Simulation summary

When a neutral La vacancy in LaIrZn in Pnma (24-atom cell) is calculated with PBEsol, the electronic density of states near the Fermi level (within about 0.4 eV) is 0.466 states/eV per atom.

When CuAgBrCl3 in P1 is calculated with rev-vdW-DF2, the E<sub>f</sub> is -0.54 eV per atom.